half-Heusler ScPdSb (space group F-43m)
functional: r2SCAN meta-GGA
ΔH_f: -1.14 eV atom⁻¹

TaZnGa2 (space group P4/mmm)
functional: r2SCAN meta-GGA
ΔH_f: -0.09 eV atom⁻¹